1. Co2Rh (Cm): r2SCAN compression modulus 227 GPa
2. YAgInSn (Pmmm): r2SCAN Y 4d electron count per atom (filled states) 2.4, mean energy of the filled yttrium 4d states measured from the Fermi level -2.31 eV, Ag 4d electron count per atom (filled states) 9.8, mean energy of the filled silver 4d states measured from the Fermi level -4.98 eV, In 5s electron count per atom (filled states) 1.2, mean energy of the filled indium 5s states measured from the Fermi level -5.62 eV
3. LaPtGa₂Al (Imm2): r2SCAN mean atoms-in-molecules (AIM) charge on La 1.55 e, mean atoms-in-molecules (AIM) charge on Pt -2.28 e, mean atoms-in-molecules (AIM) charge on Ga -0.33 e, mean atoms-in-molecules (AIM) charge on Al 1.40 e
4. Rb2YbBr4 (I4/mmm): r²SCAN+rVV10 shifted to the HSE06 gap computed absorption onset energy minus bandgap 0.60 eV, direct absorption onset at α = 10 μm⁻¹ 4.13 eV, 589 nm absorption coefficient due to k-conserving transitions 0.00 per μm, η_max of an ideal 0.5 μm thick solar cell (direct transitions only) 4.9 %
5. ordered KI₀.₃₇₅Br₀.₅Cl₀.₁₂₅ (R3̄m): r²SCAN+rVV10 E above hull 16 meV per atom, cohesion energy 3.08 eV per atom, crystallographic density D_x 2.91 g cm⁻³, heat of formation with spin-orbit effects included -1.888 eV per atom
6. Ba₂Np₂O₇ (Imma): r²SCAN+U width of the fully spin-polarized energy window below the VBM 1.42 eV, absolute difference between majority- and minority-spin CBM energies 0.72 eV
7. MnCrTe₄ (P2/m): r²SCAN+rVV10 (remark: metallic, and in good metals electrons carry most of the heat) ratio of bulk modulus to shear modulus 2.57, longitudinal speed of sound 2.94 km s⁻¹, transverse sound velocity 1.49 km s⁻¹, average elastic wave velocity v_m 1.67 km s⁻¹, Debye temperature θ_D 167 K, minimum phonon thermal conductivity 0.37 W/(m·K)
8. Ca₂Co₂Ge₂C (C2/m): r2SCAN Co 3d electron count per atom (filled states) 7.9, mean energy of the filled cobalt 3d states measured from the Fermi level -2.37 eV, Ge 4s electron count per atom (filled states) 1.6, mean energy of the filled germanium 4s states measured from the Fermi level -8.88 eV, Ge 4p electron count per atom (filled states) 3.4, mean energy of the filled germanium 4p states measured from the Fermi level -2.90 eV
9. Ca₃Mg₄Pt₄ (Immm): r2SCAN ε_2^inter(0.5 eV) 88, ε_2^inter(0.75 eV) 37, ε_2^inter(1 eV) 30, ε_2^inter(1.25 eV) 29, ε_2^inter(1.5 eV) 24, ε_2^inter(2 eV) 14
10. PdC₁₀N₂H₁₀I₂ (C2/m): r²SCAN+rVV10 energy spacing of the two uppermost valence bands 0.29 eV
11. C₈H₁₈Cu₃N₁₂O₆S₂ (P1̄): r²SCAN+rVV10 Cu 3d electron count per atom (filled states) 9.3, Cu 3d-band center vs. VBM (occupied states) -2.31 eV, C 2p electron count per atom (filled states) 2.9, C 2p-band center vs. VBM (occupied states) -5.56 eV, O 2p electron count per atom (filled states) 4.8, O 2p-band center vs. VBM (occupied states) -4.08 eV
12. ScHf₃Ir₂ (Pmc2₁): r2SCAN EFG V_zz (Sc) -1.40 ×10²¹ V/m², electric field gradient asymmetry η at the scandium nucleus 0.25, Sc NQCC (absolute value) 7.45 MHz, highest ν_NQR(Sc) 1.59 MHz